Calculations on the Co-Ru compound CoRu (space group Cmmm) (P = 6 GPa) with PBE yield a magnetic moment of 1.1 Bohr magnetons per atom.